Calculated properties

When Gd2HfO5 (Cmcm) is calculated with r²SCAN, the total magnetic moment per atom is 0.00 μB/atom.

When CuGe2As3 (Cc, monoclinic) is calculated with r²SCAN, the shear modulus of elasticity is 43 GPa and the Young modulus is 107 GPa.

We ran r²SCAN on Ga2Ba2O5 (Imma, orthorhombic) and found that its calculated density is 6.31 g/cm³, its E_hull (compound itself excluded from the hull) is 100 meV/atom and its cohesive energy per atom is 5.13 eV atom⁻¹.

When BiScO4 (P4/m) is calculated with r²SCAN, the mean specific surface energy of the Wulff polyhedron is 0.69 J m-2, the fraction of the Wulff shape covered by the predominant {hkl} family is 62 %, the flatness of the equilibrium crystal shape is 1, the particle elongation (Gibbs–Wulff construction) is 1.63, the ECS sphericity is 0.87 and the 5 nm particle formation energy is -1.944 eV atom⁻¹.

We ran r²SCAN on LaTiN2 (Pmmn) and found that its ΔE_f is -1.72 eV atom⁻¹.

We ran r²SCAN on the (0001) surface of WC-type molybdenum mononitride (P-6m2, hexagonal) and found that its work function φ is 5.80 eV. As measured, MoN (phase not stated) has a work function of 5.33 eV (capacitor top electrode material).

We ran r²SCAN on V2Mn2CaNa2SiO12 (I4_1/acd, tetragonal) and found that its overpotential for water oxidation to O₂ is 0.83 V, its free energy change from *OH to *O is 1.15 eV, its Gibbs free energy of OH adsorption is 0.25 eV and its absolute deviation of ΔG_O − ΔG_OH from 1.6 eV is 0.45 eV.

When the (130) surface of LaW4B4 (P42/n) is calculated with r²SCAN, the work function φ is 4.08 eV.

We ran r²SCAN on the (10-12) surface of HfWC2 (P63/mmc) and found that its work function φ is 4.57 eV.

We ran r²SCAN on HgTa4C2PS2 (P-6m2, hexagonal) and found that its calculated density is 10.43 g/cm³, its cohesive energy per atom is 6.50 eV atom⁻¹ and its density of states at the Fermi level is 0.387 per eV per atom.

When CrNaF6 (P-1, triclinic) is calculated with r²SCAN+U+rVV10, the calculated density is 3.08 g/cm³.

When Mo2Y2O7 (I4_1/a, tetragonal) is calculated with r²SCAN+U, the calculated density is 5.86 g/cm³ and the E_hull (compound itself excluded from the hull) is -27 meV/atom.

When Cu5Sn4 (P21/c) is calculated with r²SCAN, the cell volume per atom is 17.5 Å³ per atom.

When tricopper antimonide (Cu3Sb) (P6_3/mmc, hexagonal) (compare: elements) is calculated with PBEsol, the GGA-PBEsol atomic volume is 14.27 Å³ per atom and the E_form at the PBEsol level is 0.061 eV atom⁻¹. Experiment gives Cu3Sb (phase not stated) a formation enthalpy of -2.5 kcal/mol (298 K).

When the (11-20) surface of Ni2Ga2Ge (P3m1) is calculated with r²SCAN, the C adsorption energy (r2SCAN) is 3.70 eV, the r²SCAN adsorption energy of CH3 is 0.83 eV and the ΔE(C*) − ΔE(CH3*) computed with r2SCAN is 2.86 eV.

We ran r²SCAN on the (0001) surface of Pb2Zr (P6_222, hexagonal) and found that its work function φ is 3.91 eV.

When PaCa2N3 (C2/m, monoclinic) is calculated with r²SCAN, the shear modulus of elasticity is 76 GPa and the Young modulus is 192 GPa.

When the (0001) surface of CdNa2 (P6_3/mmc, hexagonal) is calculated with r²SCAN+rVV10, the work function φ is 3.15 eV.

We ran DD-r²SCANH with spin-orbit coupling on ScInF4 (Cmcm) and found that its computed energy gap is 5.77 eV.

We ran r²SCAN on RhLaSi3 (I4mm, tetragonal) and found that its calculated density is 6.01 g/cm³, its E_hull (compound itself excluded from the hull) is -58 meV/atom, its cohesive energy per atom is 5.54 eV atom⁻¹ and its density of states at the Fermi level is 0.36 per eV per atom.

We ran r²SCAN on Ti3RbN4 (P2_1/m, monoclinic) and found that its calculated density is 3.67 g/cm³, its E_hull (compound itself excluded from the hull) is 11 meV/atom, its cohesive energy per atom is 5.75 eV atom⁻¹ and its density of states at the Fermi level is 0.28 per eV per atom.

We ran r²SCAN+rVV10 on Sr4As2O (I4/mmm, tetragonal) and found that its calculated density is 4.52 g/cm³, its E_hull (compound itself excluded from the hull) is -43 meV/atom and its cohesive energy per atom is 4.27 eV atom⁻¹.

We ran r²SCAN on Li2SnO3 (Fddd) and found that its total magnetic moment per atom is 0.00 μB/atom.

When RhAg7P8N16 (P2, monoclinic) is calculated with r²SCANh, the computed energy gap is 2.43 eV.